compound; symmetry; functional; remark; ΔH_f [eV atom⁻¹]
La2Rh3Ag; R-3m; PET-MAD-S 1.6 (machine-learned potential); -; -0.55
PbLaFeSnO6; Pc; MS0; "not the ground state; doubtful: it includes the strain energy of another functional's geometry"; -2.06
BaAuAgGe2; I-4m2; r²SCAN; -; -0.45
NbMoIr2Co4; Cmmm; r²SCAN; doubtful: it includes the strain energy of another functional's geometry; -0.14